Simulation summary

When ordered Ba0.5Sr0.5SeO4 in P-3m1 is calculated with DD-r2SCANH, the calculated direct band gap is 8.270 eV.